First-principles data

At the HSE06 on r²SCAN geometries level, an O atom (bonded to 5 Zn; to 4 Zn without the defect; 3.17 Å from the defect) at interstitial H (charge -1; as H on metal; nearest metals Zn at 1.6 Å, Zn at 2.4 Å, Zn at 2.4 Å, Zn at 2.7 Å and Zn at 3.2 Å) in amorphous In-Zn oxide (In:Zn = 1:3) (remark: such values missed their lab check; a learned potential made the glass; usually not the lowest form at this charge; includes a lasting rearrangement of the glass) shows a C_Q (e²qQ/h) of ¹⁷O of 2.69 MHz.
According to LAK on r²SCAN geometries, an O atom (bonded to 3 Ga; 3.69 Å from the defect) at an O vacancy holding one H (charge -1; as H on metal; the missing O was bonded to 1 In and 2 Ga; nearest metals Ga at 1.3 Å, Ga at 2.0 Å, In at 2.2 Å, Ga at 3.5 Å and Ga at 3.6 Å) in amorphous InGaO_x (In/Ga = 1/5) (remark: such values missed their lab check; a learned potential made the glass; metals trap two of the electrons, and in HSE06 such forms are almost never as stable as charge +1) has a C_Q (e²qQ/h) of ¹⁷O of 4.31 MHz.
At the HSE06 on r²SCAN geometries level, an O atom (bonded to 2 In and 1 Zn; 3.76 Å from the defect) at two interstitial H from a split H2 (charge 0; as one H on metal and a hydroxyl; the metals nearest to either H are In at 1.9 Å, Zn at 2.4 Å, Zn at 2.4 Å, Zn at 2.5 Å and Zn at 2.5 Å) in a-InGaZnO (In:Ga:Zn = 2:1:2) (remark: such values missed their lab check; a learned potential made the glass) shows a C_Q (e²qQ/h) of ¹⁷O of 5.27 MHz.
At the HSE06 on r²SCAN geometries level, an O atom (bonded to 1 In, 2 Ga and 1 Zn; 2.90 Å from the defect) at interstitial H (charge +1; as a hydroxyl; nearest metals Ga at 2.3 Å, Zn at 2.4 Å, Zn at 2.5 Å, Zn at 2.5 Å and Ga at 2.9 Å) in amorphous InGaZnO4 of low density (5.53 g/cm³) (remark: such values missed their lab check; a learned potential made the glass) shows a C_Q (e²qQ/h) of ¹⁷O of -2.25 MHz.
According to LAK on r²SCAN geometries, an O atom (bonded to 3 In; 3.63 Å from the defect) at an O vacancy holding two H (charge +2; as one H on metal and a hydroxyl; the missing O was bonded to 2 In and 1 Zn; nearest metals Zn at 1.9 Å, In at 2.3 Å, In at 2.5 Å, Zn at 2.7 Å and In at 3.4 Å) in amorphous InZnO_x (In/Zn = 5/1) (remark: such values missed their lab check; a learned potential made the glass) has a C_Q (e²qQ/h) of ¹⁷O of 2.35 MHz.
At the DFT-r2SCAN level, an O atom (bonded to 3 In and 1 Zn; 2.74 Å from the defect) at an O vacancy holding one H (charge -1; as H on metal; the missing O was bonded to 1 In, 1 Ga and 1 Zn; nearest metals Zn at 1.5 Å, In at 2.1 Å, Ga at 2.5 Å, Zn at 3.3 Å and Zn at 3.4 Å) in a-InGaZnO (In:Ga:Zn = 5:1:3) (remark: such values missed their lab check; a learned potential made the glass; it may ionize in a larger cell; metals trap two of the electrons, and in HSE06 such forms are almost never as stable as charge +1) shows a C_Q (e²qQ/h) of ¹⁷O of 2.02 MHz and an electric field gradient asymmetry parameter of 0.51.
According to LAK on r²SCAN geometries, an O atom (bonded to 3 Ga; 2.97 Å from the defect) at interstitial H (charge +1; as a hydroxyl; nearest metals Zn at 2.2 Å, Zn at 2.6 Å, Ga at 2.7 Å, Ga at 2.8 Å and In at 2.9 Å) in amorphous In-Ga-Zn oxide (In:Ga:Zn = 1:2:1) (remark: such values missed their lab check; a learned potential made the glass; the sign means little, as η is near 1) has a C_Q (e²qQ/h) of ¹⁷O of 5.30 MHz.
At the DFT-r2SCAN level, an O atom (bonded to 1 In and 3 Zn; 3.56 Å from the defect) at an O vacancy (charge 0; the missing O was bonded to 2 In and 2 Zn; nearest metals In at 1.7 Å, Zn at 2.1 Å, Zn at 2.4 Å, In at 2.6 Å and Zn at 3.2 Å) in amorphous InZnO_x (In/Zn = 1/2) (remark: such values missed their lab check; a learned potential made the glass; it may ionize in a larger cell) shows a C_Q (e²qQ/h) of ¹⁷O of -2.22 MHz and an electric field gradient asymmetry parameter of 0.43.
According to r²SCAN with semicore states, an O atom (bonded to 3 In and 1 Ga at 1.96 to 2.19 Å) in amorphous InGaO_x (In/Ga = 2/1) (defect-free, quenched sample 4) (remark: such values missed their lab check; a learned potential made the glass) has a C_Q (e²qQ/h) of ¹⁷O of 1.79 MHz.
According to HSE06 on r²SCAN geometries, an O atom (bonded to 4 Zn; 3.13 Å from the defect) at an O vacancy (charge 0; the missing O was bonded to 1 In and 3 Zn; nearest metals Zn at 1.3 Å, Zn at 1.5 Å, Zn at 2.1 Å, In at 2.6 Å and In at 3.4 Å) in amorphous InZnO_x (In/Zn = 1/5) (remark: such values missed their lab check; a learned potential made the glass; includes a lasting rearrangement of the glass) has a C_Q (e²qQ/h) of ¹⁷O of -3.63 MHz.
According to LAK on r²SCAN geometries, an O atom (bonded to 1 Ga and 3 Zn; 3.51 Å from the defect) at interstitial H (charge +1; as a hydroxyl; nearest metals Ga at 2.4 Å, Zn at 2.4 Å, Zn at 2.5 Å, Zn at 2.9 Å and Zn at 3.0 Å) in amorphous Ga-Zn oxide (Ga:Zn = 1:2) (remark: such values missed their lab check; a learned potential made the glass; includes a lasting rearrangement of the glass) has a C_Q (e²qQ/h) of ¹⁷O of 2.12 MHz.
At the HSE06 on r²SCAN geometries level, an O atom (bonded to 3 In and 1 Zn; 2.82 Å from the defect) at interstitial H (charge -1; as H on metal; nearest metals In at 1.8 Å, Zn at 2.4 Å, Zn at 2.5 Å, In at 2.8 Å and Zn at 3.0 Å) in a-InGaZnO (In:Ga:Zn = 2:1:3) (remark: such values missed their lab check; a learned potential made the glass; usually not the lowest form at this charge) shows a C_Q (e²qQ/h) of ¹⁷O of 2.26 MHz.
According to r²SCAN with semicore states, an O atom (bonded to 4 In at 2.12 to 2.20 Å) in In<sub>2</sub>O<sub>3</sub> in the amorphous phase (defect-free, quenched sample 5) (remark: such values missed their lab check; a learned potential made the glass) has a C_Q (e²qQ/h) of ¹⁷O of -2.31 MHz.
At the LAK on r²SCAN geometries level, an O atom (bonded to 1 In and 2 Ga; 3.77 Å from the defect) at interstitial H (charge -1; as H on metal; nearest metals In at 1.8 Å, In at 2.0 Å, Ga at 2.7 Å, Ga at 2.9 Å and Ga at 3.0 Å) in amorphous InGaO_x (In/Ga = 1/2) (remark: such values missed their lab check; a learned potential made the glass; usually not the lowest form at this charge) shows a C_Q (e²qQ/h) of ¹⁷O of 4.98 MHz.
At the DFT-r2SCAN level, an O atom (bonded to 2 In and 2 Zn; 2.66 Å from the defect) at an O vacancy holding two H (charge 0; as two H on metals; the missing O was bonded to 3 In and 1 Zn; nearest metals Zn at 2.3 Å, In at 2.3 Å, In at 2.4 Å, In at 2.5 Å and In at 3.0 Å) in a-InGaZnO (In:Ga:Zn = 1:3:6) (remark: such values missed their lab check; a learned potential made the glass) shows a C_Q (e²qQ/h) of ¹⁷O of 3.23 MHz and an electric field gradient asymmetry parameter of 0.29.
According to HSE06 on r²SCAN geometries, an O atom (bonded to 3 Ga and 1 Zn; 2.87 Å from the defect) at an O vacancy (charge 0; the missing O was bonded to 1 Ga and 2 Zn; nearest metals Ga at 1.5 Å, Zn at 1.6 Å, Zn at 1.7 Å, Zn at 3.5 Å and Zn at 3.6 Å) in amorphous Ga-Zn oxide (Ga:Zn = 1:1) (remark: such values missed their lab check; a learned potential made the glass) has a C_Q (e²qQ/h) of ¹⁷O of -3.89 MHz.